Computed values

formula, space group, system, theory, remark, "change in the relaxed work of separation per P atom (its segregation energy from the crystal to the new surface, negative if it embrittles) [eV]", relative change in the relaxed work of separation (from the pure crystal's) [%], relaxed work of separation (both faces together) [J/m²]
MoSi2, #139, "cleavage along a (001) plane doped with P at Si sites, C11b structure, 2.44 P per nm² or 1 per 4 primitive cells of the plane, charge-neutral cell, cleaved between atomic planes 1.33 Å apart, Si-terminated on both sides", PBEsol on rescaled r2SCAN geometries, not checked against measurements, -0.90, -6.7, 4.92